{"formula": "Ti solute at the (10-12)[1-210] symmetrical tilt grain boundary in hcp Ru", "case": "one solute atom per 0.69 nm²", "xc": "RPBE", "remark": "the same calculation in r2SCAN missed its lab check", "lowest segregation energy, referenced to a substitutional site in bulk Ru (negative values favour segregation) [eV]": -0.37}